First-principles data

Br5ClGaGeRb (P1) by DFT-PBEsol (remark: doubtful: the cell and its end members may not have kept one structure) => ΔH_mix relative to RbGaGeBr6 (P312) and RbGaGeCl6 (P312) -0.035 meV per atom